| crystal | space group | theory | θD^el [K] |
|---|---|---|---|
| GaMnP2O8 | C2 | DFT (PBEsol) | 380.1 |
| AlGaMgS3Te | P1 | DFT (PBEsol) | 273.2 |
| B4PAsSb2 | Pmm2 | PET-OMat-S (machine-learned potential) | 560.8 |
| CoPdSn2 | P-3m1 | DFT (PBEsol) | 287.3 |
| AuRu | P-3m1 | HSE06 hybrid DFT | 274.6 |
| CaB2O4 | Cccm | DFT (PBEsol) | 749.5 |
| ZnCd2Mg2Te5 | R3m | r2SCAN meta-GGA | 182.3 |
| Zn3Hg2Be2Te7 | R3m | DFT (PBEsol) | 203.2 |
| TaPd2Al | P4/mmm | DFT (PBEsol) | 350.7 |
| InCoSi | P21/m | r2SCAN meta-GGA | 386.6 |
| GaAlIn2B2As6 | P1 | PET-OMat-S (machine-learned potential) | 338.0 |
| HfSiC2 | P63mc | DFT (PBEsol) | 394.7 |